Within HSE06-D3(BJ)//r2SCAN+rVV10 with a ωB97M-V cluster correction, the etch step (*Ge)2(*SiH)SiH + H2O2(g) → (*Ge)(*SiH)SiH(OH) + *Ge(OH) (H2O2 breaking the Si-Ge back bond; Ge in place of two of the site's Si neighbours) on H-terminated Si(100)-(2×1), one H per dimer atom (1.18 nm² surface cell) (remark: not checked against measurements) is found to have an adsorption energy before reaction (negative if bound) of -0.26 eV and a reaction energy (from the separated reactants to the product) of -3.51 eV.